First-principles data

α-quartz SiO2 (P3221), vacancy of O next to a vacancy of O, net spin 0 μB at charge +2 and 1 μB at charge +1 by DD-r²SCAN (remark: one charge is never the lowest (negative U); an unsure charge correction) -> transition level above valence band (+2/+1) 5.23 eV, transition level below conduction band (+2/+1) 5.35 eV
amorphous Ga-Zn-O with Ga:Zn = 5:1, O atom (bonded to 3 Ga; 3.39 Å from the defect) at an O vacancy holding two H (charge 0; as two H on metals; the missing O was bonded to 3 Ga; nearest metals Ga at 1.9 Å, Ga at 2.1 Å, Ga at 2.6 Å, Ga at 3.0 Å and Ga at 3.4 Å) by HSE06 on r²SCAN geometries (remark: such values missed their lab check; a learned potential made the glass) -> quadrupole coupling C_Q of ¹⁷O 2.45 MHz
extra N atom at an interstitial site near the amorphous Al2O3/amorphous InGaZnO4 interface, 1.1 Å into the amorphous InGaZnO4 from interface 1, bonded to 1 Ga + 2 O at charge +3, bonded to 1 Al + 1 Ga + 1 O + 1 Zn at charge -1 by HSE06 hybrid DFT (remark: one site in one model; one charge is only metastable; the glass itself may hold the carrier; this method missed its lab check; includes rebonding) -> vertical level above valence band of amorphous InGaZnO4 (charge -1 to 0) 0.44 eV, relaxation energy after the vertical transition (charge -1 to 0) 2.18 eV, mass-weighted displacement ΔQ between the charge states (0/-1) 15.4 amu^½ Å
single Co adatom on 1.5% biaxially tensile-strained Ni(111) by transition-state theory on r²SCAN+rVV10 with RPBE's prefactor (remark: not checked against measurements; only a scale, as the barrier is under 3 kT) -> rate per path of hopping in the easiest direction (25 °C) 1.3e+11 s⁻¹, rate per path of hopping in the easiest direction (100 °C) 2.4e+11 s⁻¹, rate per path of hopping in the easiest direction (250 °C) 4.6e+11 s⁻¹, rate per path of hopping in the easiest direction (400 °C) 6.6e+11 s⁻¹
HfF4(100) slab with one more HfF4 unit, reaction HfI4* → HfI4(g) at the added Hf atom (originally bonded to 6 F), 1.52 nm² surface cell by r²SCAN+rVV10 (remark: not checked against measurements) -> desorption energy of the etch product 1.35 eV
SiO2/4H-SiC(1-100) stack, O atom (bonded to 2 Si at 1.60 to 1.61 Å with an angle of 148°; 4.8 Å from the defect's centre; 2.5 Å into the amorphous SiO2 from the interface) at an O vacancy (charge 0; 5.4 Å into the amorphous SiO2 from the interface) in a stack by PBEsol ΔSCF on HSE06 geometries (remark: atoms' shifts narrowly missed their lab check; one small model of the interface) -> core-level O 1s binding-energy shift (relative to the same atom without the defect) -0.07 eV, initial-state part of the O 1s shift (relative to the same atom without the defect) -0.04 eV, final-state (screening) part of the O 1s shift (relative to the same atom without the defect) -0.03 eV
missing O atom with F added, near the boundary of amorphous ZrO2 on amorphous Al2O3, within non-crystalline Al2O3, 0.1 Å from interface no. 1 by r2SCAN meta-GGA (remark: one site in one model; a nearby site is lower; a lower state of another sort isn't counted; not checked against measurements) -> binding energy (positive if bound) relative to a free F atom (charge 0 before and after) 6.80 eV
BiSbTe3 (P2/m, monoclinic), Pt-on-Sb substitution, ordered alloy by DD-RSH-CAM -> distance from the Pt atom to its nearest neighbour, Te (charge +1) 2.72 Å, displacement of the Pt atom from the lattice site (charge +1) 0.28 Å, distance from the Pt atom to its nearest neighbour, Te (charge -1) 2.65 Å, displacement of the Pt atom from the lattice site (charge -1) 0.28 Å
gaseous AlCl(PH3), name: chloro(phosphine)aluminium by binary-encounter-Bethe (BEB) theory on G0W0 levels//ωB97X-D3(BJ) (remark: not checked against measurements) -> total electron-impact ionization cross section at 10 eV 0.488 Å², total electron-impact ionization cross section at 12 eV 1.37 Å², total electron-impact ionization cross section at 15 eV 3.43 Å², total electron-impact ionization cross section at 20 eV 6.72 Å², total electron-impact ionization cross section at 30 eV 10.5 Å², total electron-impact ionization cross section at 50 eV 12.6 Å²
gas-phase dissociative electron attachment e⁻ + Te(tBu)Cl → Te(tBu) + Cl⁻ by PBE0-D3(BJ)//ωB97X-D3(BJ) (remark: not checked against measurements) -> thermochemical threshold energy at 0 K -0.76 eV
Ti2CN (I41/amd), Ga migration by the interstitial mechanism, an ordered alloy by r2SCAN meta-GGA -> Bader charge of Ga (in the lowest state) -0.41 e, magnetic moment of Ga (in the lowest state) 0 μB, relaxation volume (in the lowest state) 21.0 Å³, shortest Ga-C distance (in the lowest state) 1.87 Å, shortest Ga-Ti distance (in the lowest state) 2.33 Å
HfO2 (P4_2/nmc, tetragonal), Rh-on-Hf substitution by r²SCAN with HSE06 band edges (remark: less sure for a partly filled d or f shell; the host's gap may be too narrow) -> transition level above valence band (0/-1) 2.61 eV, transition level below conduction band (0/-1) 3.76 eV
gas-phase reaction LaCp2I → LaCp2 + I by a collision-limit estimate on ωB97M-V//PBE0-D3(BJ) (remark: not checked against measurements) -> log10 of an upper bound on the high-pressure rate constant in s⁻¹ (200 °C) -26.8, log10 of an upper bound on the high-pressure rate constant in s⁻¹ (300 °C) -19.2, log10 of an upper bound on the high-pressure rate constant in s⁻¹ (400 °C) -13.8
monoclinic ZrO2 (P21/c), La on Zr's site next to Nb on Zr's site, charge 0 by r2SCAN meta-GGA (remark: such values missed their lab check) -> initial-state O 1s binding-energy shift from the perfect crystal (one atom 0.7 Å from the defect's centre) 0.32 eV, initial-state O 1s binding-energy shift from the perfect crystal (one atom 2.4 Å from the defect's centre) 0.28 eV, initial-state O 1s binding-energy shift from the perfect crystal (one atom 2.5 Å from the defect's centre) -0.28 eV, initial-state O 1s binding-energy shift from the perfect crystal (one atom 2.6 Å from the defect's centre) -0.23 eV, initial-state O 1s binding-energy shift from the perfect crystal (one atom 2.9 Å from the defect's centre, the lower in value of 2 sorts there) 0.09 eV, initial-state O 1s binding-energy shift from the perfect crystal (one atom 2.9 Å from the defect's centre, the higher in value of 2 sorts there) 0.59 eV
the aqueous equilibrium [Pt(HSO4)(H2O)3]⁺ ⇌ [Pt(SO4)(H2O)3] + H⁺, ligand, in any protonation state: sulfate by PBE0-D3(BJ)/SMD//B3LYP-D4 with 12 explicit outer waters (remark: the same calculation in ωB97M-V/SMD missed its lab check; the method's mean absolute error on like measurements is 2.2 log units) -> pKa at 25 °C -5.2
diamond (C), defect pair of a N substitutional and a Mg substitutional, charge 0, spin 1/2, about Cs symmetry, nucleus: C with 3 C at 1.48 to 1.49 Å and 1 Mg at 1.84 Å, 3.0 Å from the atom with the most spin, mean of 2 alike by PBEsol on HSE06 geometries (remark: not a gapped ground state in this method) -> isotropic ¹³C hyperfine coupling a 14.3 MHz, axial ¹³C hyperfine coupling b (A∥ = a + 2b) 13.9 MHz, net spin on the atom (in its Voronoi cell) 0.115 electrons
HfZrO4 (Pc, monoclinic), defect pair of a Ti-on-Hf substitution and a Sc-on-Hf substitution, polar orthorhombic phase, Hf and Zr in alternate (001) planes, charge 0, spin 1/2, about C1 symmetry, nucleus: Ti with 7 O at 1.86 to 2.34 Å, part of the defect, 2.16 Å from the atom with the most spin by PBEsol on HSE06 geometries (remark: transition-metal guests' couplings missed their lab check; a lower, rearranged state exists; much of the isotropic part may be the PAW potential's error; the orbital term is left out, and may be large) -> isotropic ⁴⁷Ti hyperfine coupling a 2.35 MHz
4H-SiC (P63mc), B on C's site next to a vacancy of C, on the quasi-cubic site of C and the quasi-cubic site of C, net spin 1 μB at charge 0 and 0 μB at charge -1 by DD-r²SCAN (remark: a lower electronic state was found; such values missed their lab check) -> vertical emission energy if radiative (electron capture at charge 0) 0.57 eV, vertical photoionization energy (electron release from charge -1) 2.01 eV, vertical emission energy if radiative (hole capture at charge -1) 1.50 eV, vertical photoionization energy (hole release from charge 0) 2.93 eV
protonolysis channel of the gas-phase PtF6 + HN(CH3)2 reaction leading to Pt(N(CH3)2)F5 + HF by PW6B95-D3(BJ)//ωB97X-D3(BJ) (remark: the same calculation in ωB97M-V missed its lab check on transition metals' reaction enthalpies; spin-contaminated; a species has a lower, rearranged form; strong spin-orbit coupling is left out) -> reaction enthalpy at 298 K -318.5 kJ/mol
Ga at the coincidence interface of Cu(111) with N-terminated TiN(111), one solute atom per 0.66 nm², matched at 4:3 surface cells, rotated by 30°, TiN strained by -2.4% and -2.4% by r2SCAN meta-GGA (remark: this method missed its lab check; an idealized interface, with no sites tried inside the TiN) -> Rice-Wang change in the work of separation per solute atom (negative if embrittling) (solute on the Cu fracture surface) -0.50 eV, change in the work of separation per area (solute on the Cu fracture surface) -0.12 J/m²
reaction Ir(C2H4)2(acac)* → Ir(C2H4)(acac)* + C2H4* on Ir(211) precovered with 7.7 NH per nm², 1.82 nm² cell, acac: acetylacetonate by harmonic transition-state theory on r²SCAN+rVV10//rev-vdW-DF2 (remark: the same calculation in rev-vdW-DF2 missed its lab check on clean surfaces' barriers; the barrier may be far too high, as the path may not begin at the reactant's lowest pose; may be too fast, as any rise to the separated fragments isn't counted) -> log10 of the forward rate constant in s⁻¹ (200 °C) 5.7, log10 of the forward rate constant in s⁻¹ (300 °C) 7.2, log10 of the forward rate constant in s⁻¹ (400 °C) 8.2
free-standing ZrO2 slab (parent phase: monoclinic P21/c, orientation: (-111), cation layers: 6), bare 2×1 supercell of 89 Å² with 2 La substituting for Zr and 1 O vacancy, dopants in cation layer 2 from the surface by r²SCAN on r²SCAN+rVV10 geometries (remark: the same calculation in r2SCAN+rVV10 missed its lab check) -> segregation energy from the film's middle (negative if favorable) -0.168 eV per La
Ca-Si co-doped h-BN-like Al0.75Sc0.25N (4.17% Ca, 4.17% Si of cation sites), constrained to be planar, fully relaxed, single Al32Sc12Si2Ca2N48 SQS by DFT (PBEsol) (remark: not checked against measurements) -> energy relative to the wurtzite phase 93.6 meV per formula unit
beta-Si3N4 (P63/m), Bi on Si's site, charge 0, spin 1/2, about Cs symmetry, nucleus: Si with 4 N at 1.69 to 1.76 Å, 3.97 Å from the atom with the most spin by HSE06 hybrid DFT (remark: this charge is never the stable one) -> net spin on the atom (in its Voronoi cell) 0.005 electrons, net s spin on the atom (in its PAW sphere) -0.001 electrons, net p spin on the atom (in its PAW sphere) 0.001 electrons, net d spin on the atom (in its PAW sphere) 0.002 electrons